Computed values

With HSE06 hybrid DFT, we obtain for ZrNiCuAl [P-3m1] a calculated band gap Eg of 0.00 eV.

With PBEsol+DMFT, we obtain for Co4Ni4N [Pmm2] (SL with (m, n) = (2, 2)) a calculated band gap Eg of 0.00 eV.